When (La, Na) co-doped Ruddlesden-Popper Sr4Ti3O10 (1 La and 1 Na on Sr sites per 2 formula units) (lowest arrangement found, stress-free, space group P1) is calculated with r2SCAN+rVV10 (remark: not checked against measurements; the Ruddlesden-Popper cell can't hold tilts that may lower it), the effective co-ordination number of strontium is 9.9, the maximum strontium offset with respect to its site in the ideal structure is 0.08 Å, the avg. bond distance for La is 2.665 Å, the shortest La bond length is 2.527 Å, the effective co-ordination number of lanthanum is 10.8 and the maximum lanthanum offset with respect to its site in the ideal structure is 0.07 Å.